{"compound": "InSe (indium monoselenide)", "space_group": "Pnnm", "measured": "InSe (phase not stated): formation enthalpy = -28.2 kcal/mol, or -0.611 eV/atom (298 K, combustion calorimetry)", "method": "PW91", "remark": "doubtful: it includes the strain energy of another functional's geometry", "energy of formation [eV per atom]": -0.49}
{"compound": "Te₅Se", "space_group": "C2", "method": "MACE-MPA-0+D3(BJ) (machine-learned potential)", "remark": "doubtful", "energy of formation [eV per atom]": 0.00}
{"compound": "Y2ScAlN4", "space_group": "Cm", "method": "PET-OMat-S (machine-learned potential)", "energy of formation [eV per atom]": -1.49}
{"compound": "FeCoO₄", "space_group": "P2/m", "method": "r2SCAN+rVV10", "remark": "doubtful: it includes the strain energy of another functional's geometry", "energy of formation [eV per atom]": -1.20}
{"compound": "Ti₄Al₃Si₅", "space_group": "Cm", "method": "AM05", "remark": "doubtful: it includes the strain energy of another functional's geometry", "energy of formation [eV per atom]": -0.58}
{"compound": "Pd₃PtSe₄S₄", "space_group": "P1̄", "method": "TPSS", "remark": "doubtful: it includes the strain energy of another functional's geometry", "energy of formation [eV per atom]": -0.17}
{"compound": "Cu₂ZnSnSSe₃", "space_group": "P1", "method": "PET-OMat-S (machine-learned potential)", "energy of formation [eV per atom]": -0.41}
{"compound": "3R-tantalum disulfide", "space_group": "R3m", "measured": "TaS2 (hexagonal): formation enthalpy = -354 kJ/mol, or -1.223 eV/atom (298 K)", "method": "optB88-vdW", "energy of formation [eV per atom]": -1.31}
{"compound": "Mg₂Sc₂AlGaO₈", "space_group": "Pm", "method": "LDA", "energy of formation [eV per atom]": -3.30}
{"compound": "AuHgTeI", "space_group": "Pmma", "method": "PET-OMAD-S (machine-learned potential)", "energy of formation [eV per atom]": -0.12}
{"compound": "GaS (gallium(II) sulfide)", "space_group": "P6₃mc", "measured": "GaS (P63/mmc): formation enthalpy = -46.4 kcal/mol (298 K, combustion calorimetry)", "method": "optB88-vdW", "remark": "doubtful: it includes the strain energy of another functional's geometry", "energy of formation [eV per atom]": -0.78}
{"compound": "VZr₂NbO₈", "space_group": "I4̄", "method": "LAK", "remark": "doubtful: it includes the strain energy of another functional's geometry", "energy of formation [eV per atom]": -3.35}
{"compound": "TaGeSi", "space_group": "P3₂12", "method": "PBE", "remark": "doubtful: it includes the strain energy of another functional's geometry", "energy of formation [eV per atom]": -0.32}
{"compound": "La3BiAl4O12", "space_group": "Im-3m", "method": "LDA", "remark": "doubtful: it includes the strain energy of another functional's geometry", "energy of formation [eV per atom]": -3.30}
{"compound": "LiTlGe", "space_group": "P63mc", "method": "PBE", "remark": "doubtful: it includes the strain energy of another functional's geometry", "energy of formation [eV per atom]": -0.01}
{"compound": "Hf4ZrTi3S16", "space_group": "P-3m1", "method": "PBE+D3(BJ)", "energy of formation [eV per atom]": -1.57}
{"compound": "Bi3SbTe6", "space_group": "Cm", "method": "PBE+D4+SOC", "remark": "doubtful: it includes the strain energy of another functional's geometry", "energy of formation [eV per atom]": -0.17}
{"compound": "rock-salt calcium oxide", "space_group": "Fm3̄m", "measured": "formation enthalpy = -635.09 kJ/mol (lime, 298 K, calorimetry)", "method": "LDA", "energy of formation [eV per atom]": -3.32}
{"compound": "MnBi₂Te₄", "space_group": "R3̄m", "system": "two-dimensional structure, 1L", "method": "optB88-vdW", "energy of formation [eV per atom]": -0.13}
{"compound": "Pb₂SeSO₆", "system": "two-dimensional structure", "method": "PBE", "energy of formation [eV per atom]": -1.06}
{"compound": "SnPbGe₂F₈", "space_group": "P1", "method": "rVV10", "energy of formation [eV per atom]": -2.35}
{"compound": "TlGaGe₂Te₂", "space_group": "R3m", "method": "PBE+D3(BJ)", "energy of formation [eV per atom]": -0.07}
{"compound": "SiS2", "space_group": "Pa-3", "measured": "SiS2 (Ibam): formation enthalpy = -250.6 kJ/mol, or -0.8658 eV/atom (298 K)", "method": "revPBE", "energy of formation [eV per atom]": -0.08}
{"compound": "In₂NAs", "space_group": "P3m1", "method": "PBEsol", "energy of formation [eV per atom]": 0.12}
{"compound": "Cd₄Zn₄SeTe₇", "space_group": "Pm", "method": "LDA", "remark": "doubtful: it includes the strain energy of another functional's geometry", "energy of formation [eV per atom]": -0.34}
{"compound": "MgSn₃O₄", "space_group": "I4mm", "method": "LDA", "remark": "doubtful: it includes the strain energy of another functional's geometry", "energy of formation [eV per atom]": -1.85}
{"compound": "ScSb3Se2Te4", "space_group": "Pm", "system": "sheet, 1 layer", "method": "PBE+D3(BJ)", "energy of formation [eV per atom]": -0.41}
{"compound": "KNaY₄Cu₂S₈", "space_group": "Amm2", "method": "r2SCAN+D3(BJ)-ATM", "energy of formation [eV per atom]": -1.98}
{"compound": "Hf₃Zr₃Al₂N₂", "space_group": "Amm2", "method": "PBEsol", "energy of formation [eV per atom]": -1.07}
{"compound": "BaSr3Pb4", "space_group": "Cm", "method": "r2SCAN", "remark": "doubtful: it includes the strain energy of another functional's geometry", "energy of formation [eV per atom]": -0.71}
{"compound": "ScYO₃", "space_group": "R32", "method": "MACE-MPA-0+D3(BJ) (machine-learned potential)", "energy of formation [eV per atom]": -3.72}
{"compound": "Ga₂Se₃ (gallium(III) selenide)", "space_group": "R3̄c", "measured": "Ga2Se3 (cubic, F-43m): formation enthalpy = -408.8 kJ/mol, or -0.8474 eV/atom (298 K)", "method": "MS2", "remark": "doubtful: it includes the strain energy of another functional's geometry", "energy of formation [eV per atom]": -0.44}